Calculated properties

formula; symmetry; method; formation energy from the elements [eV atom⁻¹]
La2CuAuIn6; Amm2; r²SCAN; -0.55